{"formula": "Ag6AsPO8", "sg": "P23", "xc": "TPSS", "remark": "doubtful: it includes the strain energy of another functional's geometry", "mixing energy relative to Ag3PO4 and Ag3AsO4 in the P-43n structure [meV per atom]": 3.057}